Computed values

[DFT-PBEsol] tetragonal (P42/nmc) HfO2 with Si on 6.25% of the cation sites and uncompensated vacancies on 3.12% of the O sites, stress-free, one quasi-random Hf30Si2O62 cell (remark: not checked against measurements): calculated band-gap energy (counting any defect levels) = 1.1 eV
[DFT (r2SCAN)] charge-compensated Gd-doped tetragonal HfO₂ (P42/nmc) with Gd on 12.5% of cation sites and vacancies on 3.12% of O sites, clamped to the polar phase's (111) plane at -2% biaxial strain, in its own lowest orientation, one quasi-random Hf28Gd4O62 cell (remark: not checked against measurements; the tetragonal cell is distorted, and is tetragonal only on average; 4f levels left out): calculated band-gap energy (counting any defect levels) = 4.8 eV
[HSE06 on r2SCAN+rVV10 geometries] vacancy-compensated Gd-doped Pca2₁ Hf₀.₅Zr₀.₅O₂, Gd on 6.25% of cation sites and vacancies on 1.56% of O sites, clamped to the polar phase's (111) plane at +1% biaxial strain, in its own lowest orientation, one quasi-random Hf15Zr15Gd2O63 cell (remark: not checked against measurements; 4f levels left out): calculated band-gap energy (counting any defect levels) = 4.9 eV
[r2SCAN+rVV10] the 180° domain wall on (11-20) in wurtzite CuI, the armchair inversion boundary (remark: not checked against measurements; small changes of the gap are unreliable): calculated band-gap energy (of a single domain, on the supercell's k-mesh) = 1.7 eV, calculated band-gap energy (with the walls, on the supercell's k-mesh) = 1.7 eV, valence-band edge shift with respect to the single domain = -0.05 eV, CBM relative to the single-domain CBM = -0.09 eV
[HSE06 on r2SCAN+rVV10 geometries] polar orthorhombic (Pca21) Hf0.5Zr0.5O2 with Ga on 6.25% of the cation sites, Sc on 6.25% of the cation sites and compensating vacancies on 3.12% of the O sites, stress-free, one quasi-random Hf14Zr14Ga2Sc2O62 cell, uniform polarization reversal with oxygen crossing the cation planes, through Pbcm (remark: a more distorted form of the stress-free polar phase is lower; includes an atom's hop to another site): calculated band-gap energy (at the transition state) = 5.1 eV
[HSE06 on r2SCAN+rVV10 geometries] La-substituted rutile TiO₂ (8-f.u. supercell, 2 La_Ti, 1 oxygen vacancy), lowest arrangement found, (110) film at +2% biaxial strain, space group P1 (remark: not checked against measurements; the rutile cell is partly reconstructed; for one orientation of the dopants): calculated band-gap energy = 4.2 eV
[HSE06 on r2SCAN+rVV10 geometries] wurtzite AlN with 4.17% B on the cation sublattice, (0001) film at -1% biaxial strain, one quasi-random Al46B2N48 cell, lowest unconstrained path found for polarization reversal in 48 formula units: calculated band-gap energy (at the transition state) = 5.3 eV
[DFT-PBEsol] Y-doped layered hexagonal Al₀.₇₅Sc₀.₂₅N (16.7% of cation sites, layers held flat), clamped to the wurtzite phase's (0001) plane at 0% biaxial strain, one quasi-random Al28Sc12Y8N48 cell (remark: the same calculation in HSE06 missed its lab check): calculated band-gap energy (counting any defect levels) = 1.2 eV
[HSE06 on r2SCAN+rVV10 geometries] TiO₂ (rutile phase, 8-f.u. supercell, 1 Ti replaced with Hf), (101) film clamped to the lattice of SnO2, space group P1 (remark: not checked against measurements; for one orientation of the dopants): calculated band-gap energy = 3.7 eV
[DFT (LDA)] monoclinic (P21/c) Hf0.5Zr0.5O2 with La on 18.8% of the cation sites and compensating vacancies on 4.69% of the O sites, stress-free, one quasi-random Hf13Zr13La6O61 cell (remark: not checked against measurements): calculated band-gap energy (counting any defect levels) = 3.5 eV
[DFT-PBEsol] Pbca-Hf₀.₅Zr₀.₅O₂ (antipolar orthorhombic polymorph), clamped to the polar phase's (001) plane at 0% biaxial strain, in its own lowest orientation, one quasi-random Hf16Zr16O64 cell (remark: not checked against measurements): calculated band-gap energy = 4.0 eV
[DFT-PBEsol] Pca21-phase ZrO₂ with calcium on 3.12% of its cation sites, 1.56% of its O sites vacant to compensate and a further 3.12% vacant without compensation, stress-free, one quasi-random Zr31CaO61 cell (remark: not checked against measurements): calculated band-gap energy (counting any defect levels) = 1.2 eV
[HSE06 on r2SCAN+rVV10 geometries] wurtzite-structure AlN containing 8.33 at.% zinc and 8.33 at.% silicon relative to total cations, (0001) film at 0% biaxial strain, one quasi-random Al40Zn4Si4N48 cell, lowest unconstrained path found for polarization reversal in 48 formula units: calculated band-gap energy (at the transition state) = 4.4 eV
[HSE06 on r2SCAN+rVV10 geometries] MgO/BeO superlattice (rock salt, (111) orientation), 3 and 1 cation planes in turn, stress-free, space group C2/m (remark: not checked against measurements; the rock-salt cell is probably only metastable): calculated band-gap energy = 6.5 eV
[DFT-PBEsol] vacancy-compensated Al-doped Pca2₁ ZrO₂, Al on 6.25% of cation sites and vacancies on 1.56% of O sites, (111) film at +2% biaxial strain, one quasi-random Zr30Al2O63 cell (remark: not checked against measurements): calculated band-gap energy (counting any defect levels) = 3.5 eV
[HSE06 on r2SCAN+rVV10 geometries] Pca2₁ ZrO₂ with Gd on 12.5% and Nb on 12.5% of the cation sites, stress-free, one quasi-random Zr24Gd4Nb4O64 cell, lowest unconstrained path found for polarization reversal in 32 formula units (remark: the saddle is unconfirmed; 4f levels left out): calculated band-gap energy (at the transition state) = 4.8 eV
[DD-PBE0 on r2SCAN+rVV10 geometries] anatase TiO₂ co-doped with 1 N and 1 F on O sites per 8 formula units, lowest arrangement found, stress-free, space group Cmm2 (remark: not checked against measurements): calculated band-gap energy = 2.7 eV
[HSE06 on r2SCAN+rVV10 geometries] wurtzite GaN with Li on 2.08% of the cation sites and Zr on 4.17% of the cation sites, stress-free, one quasi-random Ga45Zr2LiN48 cell (remark: this method missed its lab check): calculated band-gap energy (counting any defect levels) = 2.8 eV
[DFT (r2SCAN)] wurtzite AlN with Sc on 50% of the cation sites, with the dopants filling whole columns along c, stress-free, Al24Sc24N48 cell (remark: the same calculation in HSE06 missed its lab check): calculated band-gap energy (counting any defect levels) = 3.1 eV
[HSE06 on r2SCAN+rVV10 geometries] Pca2₁ ZrO₂ with In on 3.12% and Nb on 3.12% of the cation sites, stress-free, one quasi-random Zr30InNbO64 cell, uniform polarization reversal with the polar and spacer layers swapping roles (remark: the band's highest image may be no saddle; another path to the same state is lower): calculated band-gap energy (at the transition state) = 5.2 eV
[HSE06 on r2SCAN+rVV10 geometries] 0°-aligned SnS₂-on-GaSe heterobilayer with AbbA-BcA stacking order, sites lettered from the bottom, anions in capitals, strained to a common lattice (remark: not checked against measurements): calculated band-gap energy = 1.3 eV
[hybrid DFT (HSE06)] monoclinic Hf₀.₇₅Zr₀.₂₅O₂ (P21/c) with uncompensated O vacancies on 6.25% of O sites, stress-free, one quasi-random Hf24Zr8O60 cell (remark: not checked against measurements): calculated band-gap energy (counting any defect levels) = 1.5 eV
[r2SCAN+rVV10] monoclinic ZrO₂, space group P21/c, with Si substituted on 3.12% of the cation sublattice, stress-free, one quasi-random Zr31SiO64 cell (remark: not checked against measurements): calculated band-gap energy (counting any defect levels) = 4.2 eV
[HSE06 on r2SCAN+rVV10 geometries] wurtzite AlN with 16.7% Lu on the cation sublattice, (0001) film at -3% biaxial strain, one quasi-random Al40Lu8N48 cell (remark: this method missed its lab check): calculated band-gap energy (counting any defect levels) = 5.1 eV
[DD-PBE0 on r2SCAN+rVV10 geometries] perovskite CaTiO₃:La,Ga (1 La_Ca + 1 Ga_Ti per 8 f.u.), one quasi-random cell, stress-free, space group P1 (remark: not checked against measurements): calculated band-gap energy = 3.9 eV
[DFT-PBEsol] rutile TiO2 with 2 Y for Ti and 1 O vacancy in 16 formula units, lowest arrangement found, stress-free, space group P1 (remark: not checked against measurements; the rutile cell is partly reconstructed; the rutile cell can't hold a distortion that may lower it): calculated band-gap energy = 2.1 eV
[DD-PBE0 on r2SCAN+rVV10 geometries] a (001) superlattice of rock-salt MgO and BeO, 7 and 1 cation planes in turn, stress-free, space group P21 (remark: not checked against measurements; functionals give different space groups): calculated band-gap energy = 7.8 eV
[r2SCAN+rVV10] monoclinic (P21/c) Hf0.5Zr0.5O2 with Ce on 6.25% of the cation sites, clamped to the polar phase's (111) plane at +3% biaxial strain, in its own lowest orientation, one quasi-random Hf15Zr15Ce2O64 cell (remark: not checked against measurements): calculated band-gap energy (counting any defect levels) = 2.5 eV
[r2SCAN+rVV10] (100)-oriented 180° domain boundary in polar orthorhombic ZrO₂, space group Pca2_1, with the tetragonal pattern reversed and the polar layers in register (remark: not checked against measurements): calculated band-gap energy (of a single domain, on the supercell's k-mesh) = 4.4 eV, calculated band-gap energy (with the walls, on the supercell's k-mesh) = 4.2 eV, valence-band edge shift with respect to the single domain = 0.15 eV, CBM relative to the single-domain CBM = -0.08 eV
[HSE06 on r2SCAN+rVV10 geometries] Y-doped rocksalt Al₀.₇₅Sc₀.₂₅N with 2.08% of the cation sites substituted, stress-free, one quasi-random Al35Sc12YN48 cell (remark: this method missed its lab check): calculated band-gap energy (counting any defect levels) = 2.7 eV
[HSE06 on r2SCAN+rVV10 geometries] monoclinic HfO₂, space group P21/c, with Ti substituted on 6.25% of the cation sublattice, clamped to the polar phase's (001) plane at -3% biaxial strain, in its own lowest orientation, one quasi-random Hf30Ti2O64 cell (remark: not checked against measurements): calculated band-gap energy (counting any defect levels) = 4.8 eV
[HSE06 on r2SCAN+rVV10 geometries] wurtzite-structure GaN containing 16.7 at.% calcium and 16.7 at.% titanium relative to total cations, (0001) film at +2% biaxial strain, one quasi-random Ga32Ca8Ti8N48 cell (remark: this method missed its lab check): calculated band-gap energy (counting any defect levels) = 2.6 eV